First-principles data

Formula & Theory & Interfacial separation [Å] \\
\hline
interface between Pd(111) and NaCl(001) & r2SCAN+rVV10 & 2.75 \\